DFT results

* a-Ga-Zn-O (cation ratio Ga:Zn = 1:1), Ga atom (bonded to 4 O; 3.91 Å from the defect) at interstitial H (charge -1; as H on metal; nearest metals Zn at 1.6 Å, Zn at 1.8 Å, Ga at 3.1 Å, Ga at 3.1 Å and Zn at 3.3 Å): HSE06 on r²SCAN geometries (remark: such values missed their lab check; a learned potential made the glass; usually not the lowest form at this charge; the sign means little, as η is near 1) quadrupole coupling C_Q of ⁷¹Ga 14.2 MHz
* near-interface V_S, amorphous Al$_{2}$O$_{3}$ on 1L MoS$_{2}$, 1.5 Å into the monolayer MoS2 from interface 2, at a site bonded to 3 Mo: HSE06+D3(BJ) (remark: one site in one model; a nearby site is lower; a lower state of another sort isn't counted; a broken-symmetry spin state; this method missed its lab check; includes rebonding) mass-weighted displacement ΔQ between the charge states (0/-1) 3.9 amu^½ Å
* B20 CoSi(001) / Ti-terminated rock-salt TiN(111), 7 atomic planes thick / B20 CoSi(001), listed from the bottom up, matched at 5:12:5 surface cells, strained by up to 2.4%, each crystal's close-packed rows turned from the last one's by 7° then 7°: RPBE (remark: the same calculation in r2SCAN missed its lab check; an idealized interface) work of adhesion (between the lower CoSi and the TiN) 3.44 J/m²
* decomposition of adsorbed Co(PF$_{3}$)$_{3}$ to adsorbed Co(PF$_{3}$)$_{2}$ and adsorbed PF$_{3}$ on Co/Si-terminated CoSi$_{2}$(110): rev-vdW-DF2 Co-P distance in the transition state (breaking bond) 2.17 Å, magnitude of the transition state's imaginary frequency (rigid slab) 36 cm-1, net Bader charge on the adsorbate in the transition state -0.32 e, zero-point correction to the forward barrier -0.02 eV
* SiO$_{2}$/Si(001) interface at a compressive biaxial strain of 1.5%, Si atom (bonded to 4 O at 1.53 to 1.68 Å; 1.5 Å from the defect's centre; 4.0 Å into the amorphous SiO2 from the interface) at an O dangling bond (backed by one Si) (charge -1; 5.4 Å into the amorphous SiO2 from the interface) in a stack: HSE06 ΔSCF (remark: atoms' shifts narrowly missed their lab check; one small model of the interface; the frozen core made Si's shifts 12% too large in test molecules; includes this model's interface dipole) core-level Si 2p binding-energy shift (relative to the mean line inside the Si without the defect) 1.02 eV
* bare Mo(110), C atom (bonded to H and 2 C, and to Mo of the surface) of intact adsorbed RuCp2, coverage 0.89 per nm²: PBEsol ΔSCF on r²SCAN+rVV10 geometries (remark: not checked against measurements; partly dissociated, with a bond stretched by over 18%) core-level C 1s binding-energy shift (relative to C bonded to H, 2 C and Ru in gaseous RuCp2, after adding the adsorbate-free surface's work function) -1.44 eV
* HOCl oxidation of the Ge–Ge linkage of GeH$_{2}$(GeH$_{3}$)-GeH$_{3}$ (a molecular model of germanium) in water, 3 further explicit waters, etchant at 1 mol/L, one-step oxidation: PBE0-D3(BJ)/SMD//B3LYP-D4 (remark: this method missed its lab check; B3LYP-D4 and ωB97M-V disagree, so the saddle may be misplaced; only the oxidant's O transfer was searched, and its Cl transfer may be much faster; ωB97M-V's barriers for Ge and SiGe are far above those from measured etch rates) log10 of the Eyring rate per bond in s⁻¹ (25 °C, 1 mol/L of etchant) -7.8
* a-SiO$_{2}$ slab with a surface OH concentration of 4.1 per nm², reaction O-H* + SiMe2Cl2 → O-SiMe2Cl* + HCl (first ligand exchange), 1.45 nm² cell: r²SCAN+rVV10 (remark: one patch of a glass that a learned potential made) H-Cl distance at the transition state (a bond that the reaction forms) 2.46 Å, Si-O distance at the transition state (a bond that the reaction forms) 2.05 Å, H-O distance at the transition state (a bond that the reaction forms) 1.52 Å, O-H distance at the transition state (a bond that the reaction breaks, shorter of two) 0.98 Å, O-H distance at the transition state (a bond that the reaction breaks, longer of two) 1.02 Å, Si-Cl distance at the transition state (a bond that the reaction breaks) 2.32 Å
* rutile SnO$_{2}$, substitutional In impurity at the Sn site neighboring a substitutional Ga impurity at the Sn site, charge -1, spin 1/2, about Cs symmetry, nucleus: O with 1 Ga at 2.13 Å, 1 Sn at 2.16 Å and 1 In at 2.28 Å, with the most spin: PBEsol on HSE06 geometries isotropic ¹⁷O hyperfine coupling a -20.4 MHz, axial ¹⁷O hyperfine coupling b (A∥ = a + 2b) -78.9 MHz, quadrupole coupling eQVzz/h of ¹⁷O -5.25 MHz, net spin on the atom (in its Voronoi cell) 0.553 electrons
* trigonal Te, Co interstitial, with the pure elements as reservoirs: r²SCAN+rVV10 with HSE06 band edges (remark: an unsure finite-size correction; a lower state may be missing; not checked against measurements) formation energy with Fermi level in mid gap 0.80 eV, most stable charge with Fermi level in mid gap 1 e
* interstitial C near the nitrided SiO$_{2}$/4H-SiC(11$\bar{2}$0) interface, 5.3 Å into the amorphous SiO2 from interface 2, bonded to 1 O + 1 Si at charge +2, bonded to 1 O + 2 Si at charge -1: HSE06 (remark: one site in one model; includes a wider rearrangement of the stack; this method missed its lab check) effective correlation energy U (charge +1) -0.57 eV, effective correlation energy U (charge 0) 3.55 eV
* hexagonal MoC [P$\bar{6}$m2, no. 187], iridium impurity atoms dissolved, rich limits set by the pure elements or spontaneous vacancies, ignoring other compounds: optB86b-vdW on r²SCAN geometries (remark: the same calculation in r2SCAN missed its lab check) equilibrium activation energy of diffusion by Mo vacancies, from its most stable site (Mo-rich) 9.12 eV, equilibrium activation energy of diffusion by Mo vacancies, from its most stable site (C-rich) 8.67 eV
* cubic AlAs [F$\bar{4}$3m, no. 216], sulfur on the arsenic sublattice at the As-core 30° Shockley partial dislocation, Burgers vector 1/6⟨112⟩, line along ⟨110⟩, glide plane (111), core structure: glide set, with its core atoms paired along the line, one defect per 16.1 Å of line: HSE06 on r²SCAN geometries (remark: the same calculation in r2SCAN missed its lab check in Si; includes the potential of a charged line, which depends on the cell) binding energy to the dislocation (positive if they attract, Fermi level 0.68 eV above the valence band) 0.23 eV, binding energy to the dislocation (positive if they attract, Fermi level 1.34 eV above the valence band) 1.55 eV
* the reaction RuCl4* → RuCl3* + Cl* on Ru/Si-terminated CsCl-type RuSi(110) precovered with 14.4 Si per nm², 0.97 nm² cell: optB88-vdW//rev-vdW-DF2 (remark: the same calculation in rev-vdW-DF2 missed its lab check on clean surfaces' barriers; the surface itself rearranges; the layer rearranges into a higher form than its reference, and a lower one may exist; an adsorbed state may be short-lived; no saddle was found on the path; further bonds break past the saddle) energy of the proposed path's top above the separately adsorbed products 4.71 eV
* a-In-Zn-O (cation ratio In:Zn = 5:1), O atom (neighbours In at 2.08 Å (which has 4 O), In at 2.22 Å (6 O), In at 2.35 Å (6 O), In at 2.35 Å (6 O); 3.2 Å from the defect) at an O vacancy holding one H (charge 0; as H on metal; the missing O was bonded to 3 In; nearest metals In at 2.1 Å, In at 2.1 Å, In at 2.2 Å, In at 3.1 Å and Zn at 3.5 Å): LAK on r²SCAN geometries (remark: a learned potential made the glass; the structure isn't a minimum in HSE06; it may ionize in a larger cell; this form is never the stable one in HSE06) net s spin on the atom (in its PAW sphere) 0.005 electrons, net p spin on the atom (in its PAW sphere) 0.063 electrons
* otherwise hydrogen-saturated 2×1 silicon (001) surface, gain peak (mostly the symmetric Si-H stretch of SiH3 bonded to Si) in the infrared difference spectrum (after less before, reacting groups only, field normal to the surface, 20 cm-1 line width) of the step SiH3CH3(g) → SiH3* + CH3* (at the two atoms of one dimer (bare Si and bare Si)), 2.4 nm² cell: r²SCAN+rVV10 (remark: the product may have lower forms) harmonic wavenumber 2191 cm-1